AMSET (r²SCAN's bands fitted to HSE06's, with spin-orbit coupling) predicts that Mg3CdS4 [P-43m] has a S (AMSET, p = 10¹⁹ cm⁻³, T = 300 K) of 447 μV/K and a Fröhlich scattering rate for holes in the pristine material at 300 K of 110.3 per ps.